Computed values

We ran HSE06 hybrid DFT on monoclinic ordered SnTe0.125S0.875 [Cm] (remark: doubtful: it includes the strain energy of another functional's geometry) and found that its ΔH_mix relative to SnS (Pnma) and SnTe (Pnma) is 16.38 meV per atom.